Computed values

When a neutral Te vacancy (site 3 of 6) in Cd7STe6 (space group R3m) (42-atom cell, from the pure elements) is calculated with LDA (remark: doubtful: it includes the strain energy of another functional's geometry), the formation enthalpy is 2.8 eV.

We ran PET-OMat-S (machine-learned potential) on Zr replacing Nb (site 3 of 4) in Ta₂Nb₄As₃P₃ (space group P1, #1) (1 out of 16) and found that its substitutional energy is -0.7 eV.

When Mg replacing Ag (4-fold site) in Ba₂Ag₃GaAl₄ (space group P4̄m2, #115) (with 16.7% magnesium) is calculated with r2SCAN, the cell parameter a is 4.569 angstrom, the lattice constant c is 11.38 angstrom, the average distance from the impurity site to the 4 nearest atoms is 2.831 angstrom and the ΔV_atom/V_atom is 1.270 %.

When the (010) surface of PdGa₃Sn (space group P2₁/m, #11) (film 7.8 angstroms in thickness) is calculated with HSEsol (remark: doubtful: it includes the strain energy of another functional's geometry), the surface energy is 0.8 J/m².